First-principles data

I$_{3}$RbTi [Pnma] by r2SCAN+U → theoretical minimum vertical gap between the valence and conduction bands 1.88 eV